First-principles data

| crystal | space group | case | theory | result |
|---|---|---|---|---|
| La5PSb4(110) surface | I4/mmm | thickness t = 12.7 Å | r²SCAN | mean NN distance 3.126 Å; height difference between the highest and lowest nuclei in the film 9.909 Å; minimum atomic pair distance r_min 2.911 Å |
| HfAu2Zn | - | thin (110)-oriented layer, thickness ~9 Å, Mn replacing the outermost Hf atoms | GGA-PBEsol | mean NN distance 2.732 Å; thickness excluding van der Waals radii 6.718 Å; distance from a substituted site to the nearest host atom in the film 2.727 Å |
| Rh2InSn | - | thin (100)-oriented layer, approximately 9 Å thick, {110} in cubic notation, with gallium replacing the outermost indium | GGA-PBEsol | mean NN distance 2.699 Å; thickness excluding van der Waals radii 6.686 Å; distance from a substituted site to the nearest host atom in the film 2.736 Å |
| ScNiSn(110) surface | F-43m | thickness t = 6.5 Å | r²SCAN | mean NN distance 2.539 Å; height difference between the highest and lowest nuclei in the film 4.359 Å; minimum atomic pair distance r_min 2.496 Å |